Computed values

Cu diffusion in bulk Ir by r2SCAN (remark: this method missed its lab check) => sum of migration energy and any defect formation energy 4.02 eV
in-plane Mo diffusion at the Rh(111)/TiN(111) coincidence interface (N-terminated TiN), coincidence-site match of 16:13 surface cells, θ = 13.9°, TiN strain -0.4%, -0.4% by r2SCAN (remark: this method missed its lab check; an idealized interface) => Ea along [-101], with any defect formation energy included 2.48 eV, Ea along [1-21], with any defect formation energy included 2.48 eV, activation energy difference relative to bulk diffusion, along the easiest direction -1.45 eV, minimum Qgb plus segregation energy, relative to lattice diffusion -1.92 eV